Simulation summary

We ran r2SCAN+U on MnVSb₂O₈ (No. 65) and found that its formation energy is -1.94 eV per atom.

When ScZr₂P₂ (No. 127) is calculated with r2SCAN meta-GGA, the formation energy is -1.35 eV per atom.

We ran r2SCAN meta-GGA on RaPt₂O₆ (No. 162) and found that its formation energy is -1.12 eV per atom.

When AcNiF₆ (No. 12) is calculated with r2SCAN+U, the formation energy is -3.22 eV per atom.

When Y2Ni4AlGe3 (P-4m2) is calculated with r2SCAN meta-GGA, the formation energy is -0.73 eV per atom.

We ran r2SCAN meta-GGA on Na₃LiPt₂O₆ (No. 12) and found that its formation energy is -1.40 eV per atom.

When Na₃Sc₃SnO₈ (No. 166) is calculated with r2SCAN meta-GGA, the formation energy is -2.84 eV per atom.

When Ce₅Th₃N₈ (No. 166) is calculated with r2SCAN meta-GGA, the formation energy is -1.73 eV per atom.

When ZrCd (No. 129) is calculated with r2SCAN meta-GGA, the formation energy is -0.14 eV per atom.

When C₁₄H₁₄O₂Se₂ (No. 2) is calculated with r2SCAN+rVV10, the formation energy is -0.12 eV per atom.

We ran r2SCAN meta-GGA on YInSn2 (P4/mmm) and found that its formation energy is -0.46 eV per atom.

When Y₅Rh₂In₄ (No. 55) is calculated with r2SCAN meta-GGA, the formation energy is -0.79 eV per atom.

We ran r2SCAN+rVV10 on BaLa₂Se₃ (No. 164) and found that its formation energy is -2.30 eV per atom.

We ran r2SCAN+rVV10 on K2CaMgSb2 (P-4m2) and found that its formation energy is -0.85 eV per atom.

When Li₂CeTmSe₄ (No. 10) is calculated with r2SCAN meta-GGA, the formation energy is -1.93 eV per atom.

We ran r2SCAN+rVV10 on KScPuBr6 (P-31c) and found that its formation energy is -1.91 eV per atom.

We ran r2SCAN meta-GGA on Mg3Au4Al7 (C2/m) and found that its formation energy is -0.37 eV per atom.

We ran r2SCAN+rVV10 on C₁₉H₁₄BrNO₅ (No. 4) and found that its formation energy is -0.15 eV per atom.

We ran r2SCAN meta-GGA on Hf3Ta2Ge3 (P63/mcm) and found that its formation energy is -0.66 eV per atom.

When Ti3V13 (Amm2) is calculated with r2SCAN meta-GGA, the formation energy is 0.02 eV per atom.

We ran r2SCAN meta-GGA on rubidium ditungstate (No. 55) and found that its formation energy is -2.38 eV per atom.

We ran r2SCAN+rVV10 on La₄AuSeS₂ (No. 10) and found that its formation energy is -1.97 eV per atom.

When RbBaNbSe4 (P21/m) is calculated with r2SCAN+rVV10, the formation energy is -1.52 eV per atom.

We ran r2SCAN meta-GGA on Cu4Te2SeS (I-42m) and found that its formation energy is -0.16 eV per atom.